Task: estimate the GAM result for a slab model of the (001) surface of Ir2O2F3 (slab thickness of about 11 Å, indexed in the ordered cell, F atoms nearest the surface replaced with Br).
Answer: calculated band-gap energy 0.00 eV

Q: What does HISS give for the (001) surface of RuPt2 [I4/mmm] (17.5 Å film)?
A: The calculated band-gap energy is 0.00 eV.

Q: What does HSE06 give for the BaSr4Ca (101) surface [P4/mmm, No. 123] (d_slab = 13.3 Å)?
A: The calculated band-gap energy is 0.00 eV.

Q: What does BEEF-vdW give for the Ti4FeRh (101) surface [P4/mmm, No. 123] (d_slab = 8.6 Å)?
A: The calculated band-gap energy is 0.00 eV.

Task: estimate the MS0 result for the Fr4HfTe4 (110) surface [I-42m, No. 121] (d_slab = 16.4 Å).
Answer: calculated band-gap energy 2.46 eV

Q: What does r2SCAN0 give for Al5InGa2P2As6 [Cm, No. 8]?
A: The calculated band-gap energy is 2.72 eV.

Q: What does HISS give for the Ti3FeRh2 (101) surface [P4/mmm, No. 123] (d_slab = 8.4 Å)?
A: The calculated band-gap energy is 0.00 eV.

Task: estimate the HSE06 result for the Ta3Nb4Rh (110) surface [P4/mmm, No. 123] (d_slab = 4.6 Å).
Answer: calculated band-gap energy 0.00 eV

Q: What does LDA give for the Ru2Al3 (110) surface [I4/mmm, No. 139] (d_slab = 4.3 Å)?
A: The calculated band-gap energy is 0.00 eV.

Q: What does r2SCAN give for the BaAs2Te2Se6 (110) surface [P-1, No. 2] (d_slab = 4.3 Å)?
A: The calculated band-gap energy is 1.42 eV.

Task: estimate the HSE06 result for a (10-10) film of Ca3RhIn3Ge2 (about 13 Å thick (on the ordered crystal's own axes), with Sr for the outermost Ca).
Answer: calculated band-gap energy 0.00 eV

Task: estimate the HSE06 result for Pb4Cd3S3Se4 [Cm, No. 8].
Answer: calculated band-gap energy 0.87 eV